Q: What does r²SCAN+rVV10 give for the (0001) surface of Cs3Nb2Br9 in P63/mmc (ending in Cs over 3 Br)?
A: The local moment on the niobium atoms nearest the surface is 0.59 μB.

Q: What does r2SCAN meta-GGA give for a (100) slab of Mg3Mo2Al18 in Fd-3m (4 Al termination above Al)?
A: The E_vac − EF is 4.33 eV.

Q: What does HSE06 hybrid DFT give for Cl migration by the interstitial mechanism in AlN in P63mc (wurtzite, charge +1)?
A: The energy barrier for three-dimensional migration is 1.54 eV.

Q: What does r²SCAN with HSE06 band edges give for a Dy_{Sr} center in CaFe2O4-type SrSc2O4 (in the growth that favours it most) (remark: further charges may be stable)?
A: The formation energy (EF = Eg/2) is -1.41 eV.

Task: estimate the r2SCAN meta-GGA result for the (110) surface of Ti2OF5 in I4/mmm (ending in half a plane of F over Ti2OF3).
Answer: Δz of surface F (positive away from the slab center) 0.10 Å

Task: estimate the r2SCAN meta-GGA result for the (11-21) surface of UNiAl in P-62m (ending in Al over Ni).
Answer: E_vac − EF 3.82 eV

Q: What does r2SCAN meta-GGA give for a (010) slab of CuPO3F in P-1 (a half layer of O termination above CuO, F, P, O, a half layer of O and F)?
A: The local moment on the copper atoms nearest the surface is 0.64 μB.

Q: What does HSE06 hybrid DFT give for a Li_{Ge} center in Li2GeO3 in Cmc21?
A: The (0/1−) CTL above the VBM is 3.09 eV, the (0/1−) CTL below the CBM is 2.58 eV, the (1−/2−) CTL above the VBM is 4.45 eV, the (1−/2−) CTL below the CBM is 1.22 eV, the (2−/3−) CTL above the VBM is 4.86 eV and the (2−/3−) CTL below the CBM is 0.81 eV.

Q: What does r²SCAN+rVV10 with HSE06 band edges give for a Vac_{C} center in C12H12CdCl2N2O2 in P-1 (site 2i at 0.41 0.83 0.52)?
A: The (1+/0) CTL above the VBM is 0.28 eV and the (1+/0) CTL below the CBM is 3.37 eV.

Q: What does r2SCAN meta-GGA give for a (100) slab of SrPtIn in Pnma (Sr termination above In)?
A: The E_vac − EF is 2.45 eV.

Task: estimate the r2SCAN meta-GGA result for a (10-10) slab of Yb3AuIn3Ge2 in P-62m (Yb termination above Ge).
Answer: isotropic surface stress f (tensile positive) 1.1 N/m

Q: What does r2SCAN meta-GGA give for BaCu8P4 in I4/m?
A: The E_f is -0.35 eV per atom.

Q: What does HSE06 hybrid DFT give for an O_{N} center in α-Ge3N4 (site 6c at 0.0 0.68 0.04)?
A: The (1+/1−) CTL above the VBM is 3.26 eV and the (1+/1−) CTL below the CBM is 0.54 eV.

Q: What does DD-RSH-CAM give for W vacancy in Ca2MgWO6 in P21/c (remark: further charges may be stable)?
A: The (4+/2+) CTL above the VBM is 1.82 eV, the (4+/2+) CTL below the CBM is 4.33 eV, the (2+/0) CTL above the VBM is 3.24 eV, the (2+/0) CTL below the CBM is 2.91 eV, the (0/2−) CTL above the VBM is 3.46 eV and the (0/2−) CTL below the CBM is 2.69 eV.

Task: estimate the r²SCAN with HSE06 band edges result for a Si_{B} center in Sr2CaBN3 in P4/mmm (remark: further charges may be stable).
Answer: unpaired electron count at charge 0 1, unpaired electron count at charge -1 0.00 and unpaired electron count at charge -2 1

Q: What does r²SCAN with HSE06 band edges give for a Si_{V} center in Ba2VN3 in Cmce (remark: further charges may be stable)?
A: The (0/1−) CTL above the VBM is 0.67 eV and the (0/1−) CTL below the CBM is 1.73 eV.